Computed values

adsorbed nickel cluster of 3 atoms on single-layer MoS₂, most stable structure located, not reacted with the substrate by rev-vdW-DF2 (remark: the same calculation in r2SCAN+rVV10 missed its lab check) => binding energy per atom against isolated adatoms (positive if bound) 0.09 eV, energy to detach one atom as an isolated adatom 0.19 eV, energy per atom relative to the bulk metal 1.37 eV
IrF₅* → IrF₄* + F* on Ir(111) by optB88-vdW//rev-vdW-DF2 (remark: this method puts whole depositions too far uphill) => reaction energy (each species adsorbed separately) -0.36 eV
the gas-phase dissociation TiOCl2 → TiCl2 + O by ωB97M-V//ωB97X-D3(BJ) (remark: not checked against measurements; unsure, as CCSD(T) disagrees) => bond dissociation energy at 0 K 6.27 eV
unsupported 8-cation-layer (100) slab cleaved from ferroelectric o-ZrO₂ (Pca21), bulk P ∥ c, clean slab by HSE06 on r2SCAN+rVV10 geometries (remark: not checked against measurements) => surface energy (mean of both faces) 1.38 J/m2, energy relative to the bulk monoclinic (P21/c) phase 339.7 meV per cation, energy of the crystal that it was cut from relative to the bulk monoclinic (P21/c) phase 62.7 meV per cation, magnitude of the difference between its faces' vacuum levels 0.00 eV
an isolated pair of neutral Ni and Se atoms, lowest electronic state found, classical scattering by the repulsive part of the potential, by centre-of-mass energy by scalar-relativistic PBE0 (remark: not checked against measurements) => momentum-transfer cross section (at 100 eV) 3.58 Å², momentum-transfer cross section (at 300 eV) 2.31 Å², momentum-transfer cross section (at 1000 eV) 1.27 Å², momentum-transfer cross section (at 3000 eV) 0.646 Å²
amorphous In-Ga-Zn-O (In:Ga:Zn = 2:2:1), Ga atom (bonded to 4 O; 3.11 Å from the defect) at interstitial H (charge -1; as a hydroxyl; nearest metals In at 2.6 Å, In at 2.8 Å, In at 2.9 Å, Ga at 3.0 Å and In at 3.1 Å) by r2SCAN (remark: not checked against measurements; a learned potential made the glass; the structure isn't a minimum in HSE06; metals trap two of the electrons, and in HSE06 such forms are almost never as stable as charge +1; includes a lasting rearrangement of the glass; without the cell's charged background, about 0.2 eV higher per unit of positive charge; with the core hole its sign may differ) => initial-state Ga 1s binding-energy shift (relative to its element's mean in the defect-free film) -0.24 eV, initial-state Ga 1s binding-energy shift (relative to the same atom without the defect) -0.01 eV
oxygen vacancy in amorphous In–Zn–O (In:Zn = 2:1), sample-averaged, EF = CBM, ½O₂ reference by HISS (remark: a learned potential made the glass; not checked against measurements) => lowest formation energy plus long-range migration barrier (charge +2) 3.43 eV
low-density amorphous InGaZnO₄ (4.75 g/cm³), O atom (neighbours Zn at 2.02 Å (which has 3 O), Zn at 2.08 Å (3 O), In at 2.16 Å (5 O), In at 2.16 Å (5 O); 2.65 Å from the defect) at an O vacancy holding two H (charge +1; as two H on metals; the missing O was bonded to 1 In and 3 Zn; nearest metals Zn at 1.8 Å, In at 2.0 Å, Zn at 2.1 Å, Zn at 3.0 Å and Zn at 3.1 Å) by r2SCAN (remark: a learned potential made the glass; the structure isn't a minimum in HSE06; this form is never the stable one in HSE06) => isotropic ¹⁷O hyperfine coupling -2.8 MHz, principal ¹⁷O hyperfine value (smallest in size) 3.1 MHz, principal ¹⁷O hyperfine value (middle in size) 3.3 MHz, principal ¹⁷O hyperfine value (largest in size) -14.8 MHz